Task: estimate the hybrid DFT (HSE06) result for Hf substituting for U (Hf_U) in UWB₄ (space group Cmmm) (1 out of 4) (remark: doubtful).
Answer: net μ_spin per cell 5.142 Bohr magnetons

Task: estimate the DFT (r2SCAN) result for S substituting for F (S_F) (site 4 of 4) in Sr₄Zn₃F₁₄ (space group P6̄2m) (1 out of 28).
Answer: net μ_spin per cell 1 Bohr magnetons and largest on-site spin moment 0.592 Bohr magnetons

Q: What does WC give for Te substituting for I (Te_I) (next to 1 Bi, 4 I, 4 O and 4 Y) in a sheet of YBiO₂I₂ (1 out of 8) (remark: doubtful)?
A: The net μ_spin per cell is 0.333 Bohr magnetons and the largest on-site spin moment is 0.101 Bohr magnetons.

Task: estimate the DFT (PBEsol) result for a neutral Zr vacancy defect (Vac_Zr) in ordered Zr₀.₅Ti₀.₅Zn₂ (space group F4̄3m) (24-atom host supercell) (remark: doubtful).
Answer: net μ_spin per cell 6.117 Bohr magnetons

Task: estimate the rev-vdW-DF2 result for a neutral Ga antisite on the S site (Ga_S) in ordered GaSe₀.₅S₀.₅ (space group R3m) (28-atom host supercell) (remark: doubtful: the moment doesn't fit the electron count, so bands are partly filled on this k-mesh).
Answer: net μ_spin per cell 0.791 Bohr magnetons and largest on-site spin moment 0.114 Bohr magnetons

Q: What does DFT (r2SCAN) give for a neutral Pb self-interstitial (Pbᵢ) in PbPoMnO₆ (space group P312) (27-atom host supercell)?
A: The net μ_spin per cell is 7 Bohr magnetons and the largest on-site spin moment is 2.711 Bohr magnetons.

Q: What does DFT (PBEsol) give for a neutral Pb-on-Te antisite (site 3 of 4) in Pb5SnS2Te4 (space group Pm) (24-atom cell) (remark: doubtful: the moment doesn't fit the electron count, so bands are partly filled on this k-mesh)?
A: The net μ_spin per cell is 1.065 Bohr magnetons and the largest on-site spin moment is 0.227 Bohr magnetons.

Task: estimate the TASK result for Rb substituting for Ba (Rb_Ba) (12-fold site) in Ba₃SrTa₂O₉ (space group P3̄m1) (11.1% Rb doping).
Answer: net μ_spin per cell 0.994 Bohr magnetons and largest on-site spin moment 0.113 Bohr magnetons

Task: estimate the rVV10 result for Mn substituting for Sb (Mn_Sb) (site 4 of 4) in Sb₄Te₃ (space group R3̄m) (3.12% Mn doping) (remark: doubtful: the moment doesn't fit the electron count, so bands are partly filled on this k-mesh).
Answer: net μ_spin per cell 4.912 Bohr magnetons and largest on-site spin moment 4.286 Bohr magnetons

Task: estimate the DFT (r2SCAN) result for B substituting for Zn in orthorhombic ZnSiN2 (1 in 8).
Answer: net μ_spin per cell 1 Bohr magnetons and largest on-site spin moment 0.089 Bohr magnetons

Q: What does r²SCAN+D3(BJ)-ATM give for In substituting for Zn (In_Zn) in Zn₄P₆N₁₂O (space group I4̄3m) (1 out of 8)?
A: The net μ_spin per cell is 1 Bohr magnetons and the largest on-site spin moment is 0.195 Bohr magnetons.

Task: estimate the DFT (r2SCAN) result for a neutral Br antisite on the S site (Br_S) (3-fold site) in MgMnBi₂S₄Br₂ (space group C2/m) (30-atom host supercell) (remark: not the ground state; doubtful).
Answer: net μ_spin per cell 14 Bohr magnetons

Task: estimate the DFT (r2SCAN) result for Pt substituting for Lu (Pt_Lu) in fergusonite lutetium niobate (space group C2/c) (1 out of 4).
Answer: net μ_spin per cell 1 Bohr magnetons and largest on-site spin moment 0.559 Bohr magnetons

Q: What does r²SCAN+rVV10 give for Ti substituting for Ga (Ti_Ga) in ordered Sc₀.₂₅Ga₀.₅Al₀.₂₅N (space group Cmmm) (1 out of 8)?
A: The net μ_spin per cell is 0.969 Bohr magnetons and the largest on-site spin moment is 0.595 Bohr magnetons.

Task: estimate the PBEsol+SOC result for O substituting for F (O_F) in potassium tetrafluorobromate(III) (space group I4/mcm) (1 out of 16).
Answer: net μ_spin per cell 0.998 Bohr magnetons, largest on-site spin moment 0.370 Bohr magnetons and max. abs. orbital moment on a single atom 0.000 Bohr magnetons

Q: What does DFT (r2SCAN) give for a neutral F vacancy defect (Vac_F) in Ca₃SnF₂ (space group Cmcm) (24-atom host supercell)?
A: The net μ_spin per cell is 1 Bohr magnetons and the largest on-site spin moment is 0.042 Bohr magnetons.

Q: What does r²SCAN+rVV10 give for Bi substituting for Sn (Bi_Sn) in Heusler MnCo₂Sn (1 out of 8) (remark: doubtful)?
A: The net μ_spin per cell is 41.99 Bohr magnetons.

Q: What does DFT (PBEsol) give for I substituting for Cl in K4MnCl6 (space group Im-3m) (1 in 18)?
A: The net μ_spin per cell is 15 Bohr magnetons and the largest on-site spin moment is 4.440 Bohr magnetons.

Task: estimate the PBEsol+U result for Nb substituting for Ni in BaNiO3 (space group P63mc) (1 in 6).
Answer: net μ_spin per cell 1 Bohr magnetons and largest on-site spin moment 1.270 Bohr magnetons

Q: What does DFT (PBEsol) give for Hf substituting for Bi (Hf_Bi) in lithium bismuthate (space group R3c) (1 out of 8)?
A: The net μ_spin per cell is 0.994 Bohr magnetons and the largest on-site spin moment is 0.084 Bohr magnetons.

Task: estimate the DFT (r2SCAN) result for a neutral Cl antisite on the S site (Cl_S) in Hg₃ZrS₂Cl₆ (space group P2₁/c) (48-atom host supercell).
Answer: net μ_spin per cell 1.002 Bohr magnetons and largest on-site spin moment 0.334 Bohr magnetons

Q: What does vdW-DF2 give for a neutral O vacancy defect (Vac_O) (4-fold site) in Sr₂MgRhO₆ (space group I4/m) (30-atom host supercell) (remark: not the ground state; doubtful: a missing or small moment may come from starting with too little spin, or none)?
A: The net μ_spin per cell is 0.670 Bohr magnetons and the largest on-site spin moment is 0.243 Bohr magnetons.

Q: What does DFT (PBEsol) give for Nb substituting for Si (Nb_Si) in thortveitite-type indium disilicate (25% Nb doping) (remark: doubtful)?
A: The net μ_spin per cell is 0.361 Bohr magnetons.

Q: What does r²SCAN+SOC give for Ir substituting for Se (Ir_Se) (site 2 of 2) in 2H epsilon-gallium(II) selenide (25% Ir doping) (remark: doubtful)?
A: The net μ_spin per cell is 0.485 Bohr magnetons, the largest on-site spin moment is 0.427 Bohr magnetons and the max. abs. orbital moment on a single atom is 0.126 Bohr magnetons.

Task: estimate the DFT (PBEsol) result for Ta substituting for Mn (Ta_Mn) in Heusler MnCo₂Si (1 out of 8).
Answer: net μ_spin per cell 37.97 Bohr magnetons and largest on-site spin moment 3.034 Bohr magnetons

Task: estimate the DFT (PBEsol) result for P substituting for S (P_S) (site 3 of 3) in Y₃NiAlS₇ (space group P6₃) (1 out of 14) (remark: doubtful: two programs disagree under PBEsol).
Answer: net μ_spin per cell 2.943 Bohr magnetons

Task: estimate the PBEsol+SOC result for Ag substituting for Mg in MgSiO3 post-perovskite (space group Cmcm) (1 in 12).
Answer: net μ_spin per cell 0.995 Bohr magnetons, largest on-site spin moment 0.408 Bohr magnetons and max. abs. orbital moment on a single atom 0.064 Bohr magnetons

Task: estimate the rSCAN result for Nb substituting for Cd in wurtzite CdSe (space group P63mc) (25% Nb) (remark: doubtful: the moment doesn't fit the electron count, so bands are partly filled on this k-mesh).
Answer: net μ_spin per cell 2.392 Bohr magnetons and largest on-site spin moment 1.553 Bohr magnetons

Q: What does OFR2 give for P substituting for O (P_O) (4-fold site) in perovskite zinc metagermanate (space group Pnma) (1 out of 24)?
A: The net μ_spin per cell is 0.999 Bohr magnetons and the largest on-site spin moment is 0.287 Bohr magnetons.

Q: What does TM give for Ce substituting for Ca (Ce_Ca) in orthorhombic calcium fluoride (1 out of 8)?
A: The net μ_spin per cell is 1.963 Bohr magnetons and the largest on-site spin moment is 1.540 Bohr magnetons.

Q: What does mTASK give for As substituting for O (As_O) (next to 2 V) in hafnium pyrovanadate (space group Pa3̄) (1 out of 28)?
A: The net μ_spin per cell is 1 Bohr magnetons and the largest on-site spin moment is 0.511 Bohr magnetons.

Task: estimate the r²SCAN+rVV10 result for a neutral Se antisite on the Sb site (Se_Sb) (site 1 of 2) in ordered KSbSe₀.₅Te₁.₅ (space group P1) (32-atom host supercell).
Answer: net μ_spin per cell 1 Bohr magnetons and largest on-site spin moment 0.215 Bohr magnetons